Computed values

Q: What does r²SCAN give for orthorhombic intermetallic ScIn2 [Cmmm]?
A: The interband part of Im ε(ω) at a photon energy of 0.5 eV is 62, the interband part of Im ε(ω) at a photon energy of 0.75 eV is 49, the interband part of Im ε(ω) at a photon energy of 1 eV is 40, the interband part of Im ε(ω) at a photon energy of 1.25 eV is 29, the interband part of Im ε(ω) at a photon energy of 1.5 eV is 32 and the interband part of Im ε(ω) at a photon energy of 2 eV is 25.

Task: estimate the r2SCAN+rVV10 shifted to the HSE06 gap result for trigonal CdAt2 [P-3m1].
Answer: long-wavelength index of refraction 2.50, high-frequency dielectric constant 6.24, real part of the complex refractive index at 589 nm 2.75, long-wavelength birefringence 0.020, Δn(589 nm) 0.011 and direct-transition absorption onset at α = 1 × 10⁴ cm⁻¹ 2.38 eV

Q: What does r2SCAN+rVV10 give for monoclinic potassium thallium silver chloride (KTlAgCl6) [C2]?
A: The mean atoms-in-molecules (AIM) charge on K is 0.87 e, the mean atoms-in-molecules (AIM) charge on Tl is 1.40 e, the mean atoms-in-molecules (AIM) charge on Ag is 0.87 e and the mean atoms-in-molecules (AIM) charge on Cl is -0.52 e.

Q: What does r²SCAN give for monoclinic yttrium tin sulfide (YSn3S6) [P2_1/m]?
A: The single-crystal elastic constant C46 is 1.8 GPa.

Task: estimate the r2SCAN+rVV10 result for tetragonal lanthanum tin telluride (LaSnTe) [I4/mmm].
Answer: interband part of Im ε(ω) at a photon energy of 3 eV 11 and interband part of Im ε(ω) at a photon energy of 5 eV 8.1

Task: estimate the r²SCAN result for rhombohedral intermetallic Ca4Pt3 [R-3m].
Answer: average Bader volume per Ca atom 14.3 Å^3 and average Bader volume per Pt atom 36.4 Å^3

Q: What does r²SCAN give for hexagonal cobalt germanide (Co5Ge2) [P6_3cm]?
A: The NN Co–Ge separation is 2.35 Å and the nearest-neighbour spacing d(Co–Co) is 2.45 Å.

Q: What does r²SCAN give for cubic CmPd3 [Pm-3m]?
A: The CIE 1976 lightness is 70, the CIELAB a* is -3, the CIELAB b* is -9 and the chroma C* is 10.

Q: What does r2SCAN+rVV10 give for KNa2LiBr4 [Cmcm]?
A: The electric field gradient (EFG) Vzz at potassium nuclei is 0.30 ×10²¹ V/m², the ηQ(K) is 0.97, the abs(CQ) for K is 0.431 MHz, the highest-frequency K NQR line is 0.247 MHz, the electric field gradient (EFG) Vzz at sodium nuclei is 0.27 ×10²¹ V/m² and the ηQ(Na) is 0.22.

Task: estimate the r²SCAN result for tetragonal copper niobium germanide (Cu2NbGe) [P4/mmm].
Answer: E_f -0.1 eV per atom

Q: What does r²SCAN give for orthorhombic intermetallic Pt3Sn2Bi [Cmcm]?
A: The ħω_p is 4.67 eV, the Fermi velocity vF (rms) is 6.72 ×10⁵ m/s, the λ × ρ0 is 16.8 ×10⁻¹⁶ Ω m², the ωp,min is 4.20 eV, the largest principal value of ωp is 4.90 eV and the electrical resistivity times electron mean free path (ρ·λ) for transport along the best axis is 15.4 ×10⁻¹⁶ Ω m².

Task: estimate the r²SCAN result for hexagonal molybdenum cobalt phosphide (MoCoP) [P-62m].
Answer: electric field gradient (EFG) Vzz at molybdenum nuclei -9.62 ×10²¹ V/m², ηQ(Mo) 0.37, abs(CQ) for Mo 5.12 MHz, highest-frequency Mo NQR line 1.50 MHz, electric field gradient (EFG) Vzz at cobalt nuclei 1.01 ×10²¹ V/m² and ηQ(Co) 0.29

Task: estimate the r²SCAN result for tetragonal intermetallic Hf2WPd [P4/mmm].
Answer: electric field gradient (EFG) Vzz at hafnium nuclei 6.47 ×10²¹ V/m², ηQ(Hf) 0.00, abs(CQ) for Hf 527 MHz, highest-frequency Hf NQR line 113 MHz, electric field gradient (EFG) Vzz at tungsten nuclei 24.2 ×10²¹ V/m² and ηQ(W) 0.00

Task: estimate the r²SCAN result for orthorhombic barium gallium silicide (Ba4Ga3Si) [Pmm2] (remark: metallic, and in good metals electrons carry most of the heat).
Answer: bulk/shear modulus ratio 1.61, vl 3.12 km/s, shear wave velocity 1.82 km/s, average sound velocity 2.01 km/s, Debye temperature 184 K and κph,min 0.35 W/m·K

Q: What does HSE give for orthorhombic thallium indium chloride (Tl2InCl3) [Cmcm]?
A: The calculated minimum vertical gap between the valence and conduction bands is 2.96 eV, the calculated band gap with SOC is 2.76 eV and the calculated direct gap Eg,dir with spin-orbit coupling included is 2.76 eV.

Q: What does r²SCAN give for tetragonal barium silver zinc germanide (BaAgZnGe2) [I-4m2]?
A: The density of states at the Fermi level is 0.29 per eV per atom.

Q: What does r2SCAN+rVV10 give for Sn3GeS6 [P21/m]?
A: The energy offset between the first and second valence bands is 0.28 eV.

Q: What does r²SCAN give for tetragonal La3Co2(CN)2N [I4/mmm]?
A: The NN C–N separation is 1.40 Å, the NN Co–C separation is 2.12 Å and the NN La–N separation is 2.58 Å.

Q: What does r²SCAN give for hexagonal Ti8C3N [P6_3mc]?
A: The compression modulus is 164 GPa.

Q: What does r²SCAN give for La2GdB10O19 [C2]?
A: The distance to the convex hull is 42 meV atom⁻¹, the cohesive energy (E_coh) is 6.88 eV per atom and the crystal density is 4.27 g/cm3.

Q: What does r²SCAN give for tetragonal intermetallic PdBe12 [I4/mmm]?
A: The mean atoms-in-molecules (AIM) charge on Pd is -1.16 e and the mean atoms-in-molecules (AIM) charge on Be is 1.20 e.

Task: estimate the r²SCAN result for YHf2P3 [Immm].
Answer: shear modulus G 80.0 GPa, modulus of elasticity 199 GPa, Poisson's ratio 0.24, crystal density 7.75 g/cm3, bulk modulus of elasticity 129 GPa and universal anisotropy 1.1

Q: What does r2SCAN shifted to the HSE06 gap give for orthorhombic YMgO(BO3) [Pnma]?
A: The long-wavelength index of refraction is 1.73, the high-frequency dielectric constant is 2.99, the real part of the complex refractive index at 589 nm is 1.75, the long-wavelength birefringence is 0.016, the Δn(589 nm) is 0.017 and the Abbe coefficient is 61.

Task: estimate the r²SCAN result for ZrGaH [Pnma].
Answer: mean atoms-in-molecules (AIM) charge on Zr 1.50 e, mean atoms-in-molecules (AIM) charge on Ga -0.87 e and mean atoms-in-molecules (AIM) charge on H -0.63 e

Q: What does r2SCAN+rVV10 give for triclinic C13H22B2N2Zn [P-1]?
A: The electric field gradient (EFG) Vzz at zinc nuclei is -1.71 ×10²¹ V/m², the ηQ(Zn) is 0.65, the abs(CQ) for Zn is 5.05 MHz and the highest-frequency Zn NQR line is 1.42 MHz.

Task: estimate the r²SCAN result for hexagonal intermetallic La3Mg3TlIn2 [P-62m].
Answer: electric field gradient (EFG) Vzz at lanthanum nuclei 10.4 ×10²¹ V/m², ηQ(La) 0.79, abs(CQ) for La 52.0 MHz, highest-frequency La NQR line 10.4 MHz, electric field gradient (EFG) Vzz at magnesium nuclei -0.46 ×10²¹ V/m² and ηQ(Mg) 0.36

Task: estimate the r²SCAN result for orthorhombic intermetallic Ce2Ni2Zn [Immm].
Answer: density of states at the Fermi level 1.27 per eV per atom

Task: estimate the r²SCAN result for orthorhombic intermetallic CoCu14Ga [Amm2].
Answer: average volume per atom 12 Å³/atom

Q: What does r²SCAN give for cubic vanadium palladium germanide (V6PdGe) [Pm-3]?
A: The average volume per atom is 14 Å³/atom.

Q: What does r2SCAN+U give for monoclinic strontium cobalt niobium oxide (Sr3Co2NbO9) [C2]?
A: The me* (DOS) is 1.8 m_0, the CB effective density of states at 300 K is 6.1e+19 per cm³, the energy distance to the next-lowest conduction band with the same spin orientation is 0.70 eV, the mh is 0.93 m_0, the mh* (DOS) is 1.7 m_0 and the Nv at 300 K is 5.4e+19 per cm³.

Task: estimate the r²SCAN result for defect chalcopyrite MnGa2Se4.
Answer: net magnetic moment μ 0.0 μ_B/atom

Q: What does r²SCAN give for tetragonal intermetallic LaAu2Al2 [P4/nmm]?
A: The average Bader volume per La atom is 22.3 Å^3, the average Bader volume per Au atom is 31.7 Å^3 and the average Bader volume per Al atom is 9.2 Å^3.